Simulation summary

r2SCAN shifted to the HSE06 gap predicts that Gd3AlVS7 (P6_3, #173) has a calculated E_onset − Eg of 0.19 eV, a threshold energy for direct absorption of 10 per micrometer of 2.86 eV, an absorption coefficient at 589 nm from direct transitions of 0.00 per μm and a maximum theoretical PV efficiency for a 0.5-micrometer-thick absorber (direct absorption only) of 10.9 %.
r2SCAN predicts that Y3MgN (Cmmm) (remark: metallic, and in good metals electrons carry most of the heat) has a Pugh ratio (K/G) of 1.49, a longitudinal speed of sound of 5.49 km s⁻¹, a vt of 3.27 km s⁻¹, an average acoustic velocity of 3.62 km s⁻¹, a Debye characteristic temperature of 376 K and a glass limit of κ_lat of 0.82 W/(m K).
r2SCAN shifted to the HSE06 gap gives SrZrO3 (P4/mbm) a static refractive index n(0) of 1.98, a high-frequency relative permittivity of 3.92, a refractive index n (λ = 589 nm) of 2.02, a long-wavelength refractive-index anisotropy of 0.008, a birefringence Δn at 589 nm of 0.008 and a Vd of 38.
r2SCAN gives YCoC2 (Cc, #9) a mean Bader basin volume V_Bader of Y of 13.5 Å3, a mean Bader basin volume V_Bader of Co of 12.7 Å3 and a mean Bader basin volume V_Bader of C of 10.9 Å3.
r2SCAN gives Mg2GaSn3 (P4/mmm, #123) an interband contribution to ε2 at 0.5 eV of 120, an interband contribution to ε2 at 0.75 eV of 70, an interband contribution to ε2 at 1 eV of 37, an interband contribution to ε2 at 1.25 eV of 27, an interband contribution to ε2 at 1.5 eV of 31 and an interband contribution to ε2 at 2 eV of 22.
r2SCAN gives PdAgZn14 (P4/mmm, #123) a mean Bader basin volume V_Bader of Pd of 18.0 Å3, a mean Bader basin volume V_Bader of Ag of 17.5 Å3 and a mean Bader basin volume V_Bader of Zn of 13.7 Å3.
r2SCAN predicts that SrPtAuIn2 (P4/nmm) has an interband contribution to ε2 at 3 eV of 5.7 and an interband contribution to ε2 at 5 eV of 5.1.
r2SCAN+rVV10 gives KCuZrTeS2 (Cmcm, #63) an electronic density of states N(EF) with SO coupling of 0.08 per eV per atom.